compound  symmetry  functional  mean La Bader volume [Å^3]  mean Si Bader volume [Å^3]  mean O Bader volume [Å^3]
La$_{5}$Si$_{3}$O  I4/mcm  r2SCAN  24.4  33.0  14.2